Calculated properties

Ba<sub>3</sub>CoSn<sub>2</sub>O<sub>9</sub> [P-3m1] was studied in r2SCAN+U, where its Co-site μ<sub>spin</sub> magnitude (incl. SOC) equals 3.20 μB. TlCaMoCl<sub>6</sub> [P-31c] was studied in r2SCAN+U+rVV10, where its Mo-site μ<sub>spin</sub> magnitude (incl. SOC) equals 2.16 μB. Ba3CoSb2O9 [P63/mmc] was studied in r2SCAN+U, where its Co-site μ<sub>spin</sub> magnitude (incl. SOC) equals 2.63 μB. Within DFT-r2SCAN, NiRhIr<sub>2</sub> [Pmm2] is found to have a Ni-site μ<sub>spin</sub> magnitude (incl. SOC) of 0.30 μB. Cs<sub>4</sub>La<sub>3</sub>PuO<sub>8</sub> [R-3m] was studied in DFT-r2SCAN, where its Pu-site μ<sub>spin</sub> magnitude (incl. SOC) equals 4.20 μB and its net spin magnetic moment including spin–orbit interaction equals 4.83 μB per formula unit. RbKUCl6 [P-31c] was studied in r2SCAN+U, where its U-site μ<sub>spin</sub> magnitude (incl. SOC) equals 1.77 μB and its net spin magnetic moment including spin–orbit interaction equals 1.90 μB per formula unit. Within DFT-r2SCAN, La<sub>3</sub>CoAl<sub>3</sub>Sn<sub>2</sub> [P-62m] is found to have a Co-site μ<sub>spin</sub> magnitude (incl. SOC) of 1.21 μB. Ba<sub>2</sub>LaIrO<sub>6</sub> [R-3] was studied in DFT-r2SCAN, where its Ir-site μ<sub>spin</sub> magnitude (incl. SOC) equals 0.76 μB and its net spin magnetic moment including spin–orbit interaction equals 1.75 μB per formula unit. Rb<sub>2</sub>CuPu<sub>3</sub>O<sub>12</sub> [P-1] was studied in DFT-r2SCAN, where its Cu-site μ<sub>spin</sub> magnitude (incl. SOC) equals 0.62 μB and its net spin magnetic moment including spin–orbit interaction equals 0.87 μB per formula unit. Within r2SCAN+rVV10, KOsBr6 [C2/c] is found to have an Os-site μ<sub>spin</sub> magnitude (incl. SOC) of 1.59 μB. Within DFT-r2SCAN, Na<sub>2</sub>NpF<sub>6</sub> [C2] is found to have a Np-site μ<sub>spin</sub> magnitude (incl. SOC) of 2.46 μB. FeSnOS [P4/nmm] was studied in DFT-r2SCAN, where its Fe-site μ<sub>spin</sub> magnitude (incl. SOC) equals 3.39 μB.